Calculated properties

CaSrBa2S4 (P2/m) was studied in DD-r2SCANH, where its calculated band gap equals 3.89 eV.